Computed values

We ran HSE06 on Cd_Al in alpha-aluminum oxide in R-3c, rhombohedral (charge 0, spin 1/2, about C1 symmetry, nucleus: O with 3 Al at 1.87 to 2.01 Å and 1 Cd at 2.18 Å, with the most spin) and found that its principal ¹⁷O hyperfine value (smallest in size) is 9.50 MHz, its principal ¹⁷O hyperfine value (middle in size) is 9.67 MHz, its principal ¹⁷O hyperfine value (largest in size) is -141 MHz and its core-polarization part of the isotropic ¹⁷O hyperfine coupling is 42.5 MHz.